Calculated properties

compound	space group	system	theory	remark	net spin on the atom (in its Voronoi cell) [electrons]	net s spin on the atom (in its PAW sphere) [electrons]	net p spin on the atom (in its PAW sphere) [electrons]	net d spin on the atom (in its PAW sphere) [electrons]
monoclinic HfO2	P21/c	C on O's site next to Mg on Hf's site, charge 0, spin 1, on the O site with 3 Hf at a mean 2.08 Å, about C1 symmetry, nucleus: Hf with 6 O at 2.09 to 2.18 Å and 1 C at 2.34 Å, 2.34 Å from the atom with the most spin	HSE	the ground state is unsure	0.082	0.003	0.006	0.059
monoclinic ZrO2	P21/c	C on O's site next to Nb on Zr's site, charge -2, spin 1/2, on the O site with 4 Zr at a mean 2.21 Å, about C1 symmetry, nucleus: Nb with 1 C at 2.02 Å and 6 O at 2.10 to 2.33 Å, part of the defect and with the most spin	HSE	-	0.730	0.004	0.006	0.709